r2SCAN+U predicts that CoTiTeO6 in P-31c has a shear modulus of elasticity of 63.9 GPa, a Young's modulus (Y) of 167 GPa, a Poisson's ratio σ of 0.31, a ρ_calc of 5.47 g/cm^3, a hydrostatic bulk modulus of 135 GPa and an A^U of 0.53.